1. beta-Si<sub>3</sub>N<sub>4</sub>, Rh<sub>i</sub> defect, charge +1, spin 1, about S6 symmetry, nucleus: Rh with 6 N at 2.46 Å and 6 Si at 2.81 Å, part of the defect and with the most spin: PBEsol on HSE06 geometries (remark: transition-metal guests' couplings missed their lab check; the orbital term is left out, and may be large) Fermi contact hyperfine coupling of ¹⁰³Rh 45.7 MHz, anisotropic ¹⁰³Rh hyperfine constant b (A∥ = a + 2b) 8.45 MHz
2. wurtzite ZnO in P6<sub>3</sub>mc, no. 186, Rh<sub>Zn</sub> defect, charge +1, spin 1, about C3v symmetry, nucleus: Rh with 5 O at 2.04 to 2.08 Å, part of the defect and with the most spin: PBEsol on HSE06 geometries (remark: transition-metal guests' couplings missed their lab check; the orbital term is left out, and may be large) Fermi contact hyperfine coupling of ¹⁰³Rh 29.9 MHz, anisotropic ¹⁰³Rh hyperfine constant b (A∥ = a + 2b) 22.3 MHz